The etch step (*O)2SiF2 + PF5(g) → (*O)SiF3 + *OPF4 (PF5 breaking the Si-O back bond) on (0001)-oriented α-quartz (SiO$_{2}$) with 9.7 × 10¹⁴ geminal surface hydroxyls per cm² (A$_{cell}$ = 1.44 nm²) was studied in r²SCAN+rVV10, where its Δμ$_{⊥}$ per cell (initial surface → adsorbed products, outward positive) equals -0.11 e Å.
Within r²SCAN+rVV10, the etch step (*Si)3Si(CH3) + H2O(g) + H2O(g) → (*Si)2Si(CH3)(OH) + *SiH + H2O(g) (H2O breaking the Si-Si back bond, with a second H2O as the proton's relay) on Si(111), with one CH3 on each top Si atom (1.15 nm² cell) is found to have a change in perpendicular dipole moment per cell from the starting surface to the end of the step (positive towards the vacuum, any evolved gas removed) of -0.14 e Å.
Within r²SCAN+rVV10, the etch step (*N)2SiF2 + COF2(g) → (*N)SiF3 + *N(COF) (COF2 breaking the Si-N back bond; once the site has reacted with 1 HF; the site also has a dative bond to *NH2) on NH$_{2}$/NH-terminated β-Si$_{3}$N$_{4}$(0001) (6.0 NH$_{2}$/nm², 6.0 NH/nm²) (A$_{cell}$ = 1.50 nm²) is found to have a Δμ$_{⊥}$ per cell (initial surface → adsorbed products, outward positive) of -0.47 e Å.
Within r²SCAN+rVV10, the etch step (*Ge)2SiCl2 + HCl(g) → (*Ge)SiCl3 + *GeH (HCl breaking the Si-Ge back bond; once the site has reacted with 1 HCl) on (2×1)-reconstructed Si$_{0.5}$Ge$_{0.5}$(100) surface with each dimer atom terminated by one chlorine atom (Si site with initial bond lengths Si-Cl 2.05, 2.07 Å and Si-Ge 2.40, 2.41 Å, breaking the 2.41 Å bond, 1.22 nm² cell) (remark: includes the strain of a crowded layer; one random arrangement of the alloy; other bonds change too) is found to have a Δμ$_{⊥}$ per cell (initial surface → adsorbed products, outward positive) of 0.10 e Å.
The etch step (*Ge)3GeF + HCl(g) → (*Ge)2GeClF + *GeH (HCl breaking the Ge-Ge back bond) on slab of Ge(111) whose top-layer atoms are each capped with one H (A$_{cell}$ = 1.25 nm²) was studied in r²SCAN+rVV10, where its change Δp in the outward component of the cell's electric dipole moment from the starting surface to the activated complex equals -0.08 e Å, its net charge on the reacting Cl atom at the transition state from Hirshfeld population analysis equals -0.07 e, its net charge on the reacting H atom at the transition state from Hirshfeld population analysis equals -0.01 e and its Δμ$_{⊥}$ per cell (initial surface → adsorbed products, outward positive) equals -0.10 e Å.